DFT results

ZnMgO2(11-20) surface [R-3m], 6.1 Å film
functional: SevenNet-0 (machine-learned potential)
surface energy per unit area: 1.71 J/m²

LiInO2 [R-3m], (11-20) surface, 6.4 Å film
functional: MACE-MPA-0 (machine-learned potential)
surface energy per unit area: 1.32 J/m²

TiPtSi2 [Pmn21], (100) surface, 6.0 Å film
functional: PBEsol
surface energy per unit area: 1.34 J/m²

B27 TiSi(010) surface, 3.6 Å film
functional: PBE
surface energy per unit area: 1.94 J/m²

Mo2WSi6(001) surface [C222], 13.2 Å film
functional: r2SCAN+rVV10+SOC
remark: doubtful: it includes the strain energy of another functional's geometry
surface energy per unit area: 2.32 J/m²

Co2CaGe2(101) surface [I4/mmm], 3.7 Å film
functional: PBE
surface energy per unit area: 1.38 J/m²

Ta2WCN2 [Amm2], (010) surface, 9.2 Å film
functional: PBE
surface energy per unit area: 3.22 J/m²

chlorargyrite (AgCl), (001) slab, 16.6 Å film
functional: LDA
remark: doubtful: it includes the strain energy of another functional's geometry
surface energy per unit area: 0.44 J/m²

rocksalt CdO(001) surface, 14.1 Å film
functional: LDA
remark: doubtful: it includes the strain energy of another functional's geometry
surface energy per unit area: 0.89 J/m²
measured: CdO (Fm-3m): mean surface energy 0.5 J/m² (rough surface enthalpy from heat of dissolution of powder, heat of solution calorimetry)

NbW2MoSi8 [Cmmm], (010) surface, 7.9 Å film
functional: r2SCAN
remark: doubtful: it includes the strain energy of another functional's geometry
surface energy per unit area: 2.36 J/m²

MgGeO2(001) surface [Pnma], 5.0 Å film
functional: PBEsol
surface energy per unit area: 0.50 J/m²

HgCo2Ti(110) surface [Fm-3m], 6.4 Å film
functional: LDA
remark: doubtful: it includes the strain energy of another functional's geometry
surface energy per unit area: 2.01 J/m²